Computed values

* HfO2(001) (monoclinic, clean surface), C atom (bonded to 3 H and C; one of 3 alike) of intact adsorbed GaEt3, adsorption density 0.95 nm⁻²: r2SCAN on r2SCAN+rVV10 geometries (remark: the surface is metastable, as it has a lower form) net Bader charge of the carbon atom in the ground state -0.02 e, Bader charge on C in the core-hole state, including the charge of the hole -1.10 e, Bader electrons gained by the adsorbate upon core-hole creation (overestimates the charge transfer) 0.12, spread of the C 1s initial-state shifts across like atoms (highest minus lowest) 0.24 eV
* low-cristobalite SiO2 (101) facet terminated by single silanols at 4.9/nm², C atom (bonded to 3 H and O; one of 5 alike) of intact adsorbed Ta(OMe)5, adsorption density 0.61 nm⁻²: r2SCAN on r2SCAN+rVV10 geometries net Bader charge of the carbon atom in the ground state 0.53 e, Bader charge on C in the core-hole state, including the charge of the hole -0.54 e, Bader electrons gained by the adsorbate upon core-hole creation (overestimates the charge transfer) 0.06, spread of the C 1s initial-state shifts across like atoms (highest minus lowest) 0.41 eV
* Ru(0001)-(2×2) with 0.25 ML of O in hcp sites, C atom (bonded to 3 H and C; 2.6 Å above the adsorbate-free surface's top heavy atom; one of 2 alike) of intact adsorbed SiH2(NEt2)2, adsorption density 0.57 nm⁻²: r2SCAN on r2SCAN+rVV10 geometries (remark: partly dissociated, with a bond stretched by over 18%; at best metastable, as a reacted form is lower; a bond of the surface opens) net Bader charge of the carbon atom in the ground state -0.06 e, Bader charge on C in the core-hole state, including the charge of the hole -1.11 e, Bader electrons gained by the adsorbate upon core-hole creation (overestimates the charge transfer) 0.37, spread of the C 1s initial-state shifts across like atoms (highest minus lowest) 0.18 eV
* adsorbate-free Cu (111) facet, C atom (in a molecule with no bond to the surface; bonded to 2 H and 2 C) of intact adsorbed Si(nPr)Cl3, adsorption density 1.14 nm⁻²: r2SCAN on r2SCAN+rVV10 geometries (remark: at best metastable, as a reacted form is lower) net Bader charge of the carbon atom in the ground state 0.07 e, Bader charge on C in the core-hole state, including the charge of the hole -1.05 e, Bader electrons gained by the adsorbate upon core-hole creation (overestimates the charge transfer) 0.30
* hydroxylated anatase TiO2(001), with 4.7 terminal OH per nm², C atom (in C7H20NSi, which has no bond to the surface; bonded to 3 H and C; 4.3 Å above the adsorbate-free surface's top heavy atom) of reacted SiMe3(NEt2) (turned into C7H20NSi (with H from the slab, with no bond to the surface)), coverage 0.78 per nm²: r2SCAN on r2SCAN+rVV10 geometries (remark: the real surface's full reconstruction is left out; other products may be lower) net Bader charge of the carbon atom in the ground state 0.07 e, Bader charge on C in the core-hole state, including the charge of the hole -1.13 e, Bader electrons gained by the adsorbate upon core-hole creation (overestimates the charge transfer) 0.06
* 4H-silicon carbide (P63mc, #186), pair made of gallium replacing silicon and phosphorus replacing carbon, 4H phase, charge state 0, on the C site coordinated by 4 Si at 1.89 Å and the Si site coordinated by 4 C at 1.89 to 1.90 Å: r2SCAN mean QTAIM charge q(C) of 2 atoms 4.1 Å from the centre of the defect -2.77 e, Bader partial charge q on one carbon atom lying 5.3 Å from the defect center -2.79 e
* bare GaAs(110), C atom (bonded to 3 H and N; one of 8 alike) of intact adsorbed Ti(NMe2)4, coverage 0.74 per nm²: r2SCAN on r2SCAN+rVV10 geometries net Bader charge of the carbon atom in the ground state 0.31 e, Bader charge on C in the core-hole state, including the charge of the hole -0.76 e, Bader electrons gained by the adsorbate upon core-hole creation (overestimates the charge transfer) 0.28, spread of the C 1s initial-state shifts across like atoms (highest minus lowest) 0.37 eV
* amorphous Al2O3 with 7.2 F per nm², C atom (bonded to 2 C and F; one of 2 alike) of intact adsorbed hexafluorobutadiene, coverage 0.90 per nm²: r2SCAN on r2SCAN+rVV10 geometries (remark: one small patch, and a learned potential made the glass; the surface is metastable, as it has a lower form) net Bader charge of the carbon atom in the ground state 0.85 e, Bader charge on C in the core-hole state, including the charge of the hole -0.54 e, Bader electrons gained by the adsorbate upon core-hole creation (overestimates the charge transfer) 0.06, spread of the C 1s initial-state shifts across like atoms (highest minus lowest) 0.31 eV
* adsorbate-free Pt (111) facet, C atom (bonded to H, O and 2 C) of intact adsorbed iPrOH, adsorption density 0.94 nm⁻²: r2SCAN on r2SCAN+rVV10 geometries net Bader charge of the carbon atom in the ground state 0.43 e, Bader charge on C in the core-hole state, including the charge of the hole -0.63 e, Bader electrons gained by the adsorbate upon core-hole creation (overestimates the charge transfer) 0.36
* niobium mononitride (P-6m2, #187), interstitial carbon diffusion, C on the N site with that atom kicked out in the ground state, at the highest saddle point for 3D diffusion, where C has 3 Nb and 4 N neighbors: r2SCAN C Bader charge -0.66 e, Bader atomic volume of carbon 7.3 Å³
* NH2/NH-terminated β-Si3N4(0001) with 6.0 NH2 nm⁻² and 6.0 NH nm⁻², C atom (in a molecule with no bond to the surface; bonded to H and 2 C; one of 5 alike) of intact adsorbed SiPh(OMe)3, adsorption density 0.67 nm⁻²: r2SCAN on r2SCAN+rVV10 geometries (remark: less sure, as electrons probably drifted into a level that the hole pulls down) Bader charge on C in the core-hole state, including the charge of the hole -1.25 e, Bader electrons gained by the adsorbate upon core-hole creation (overestimates the charge transfer) 0.09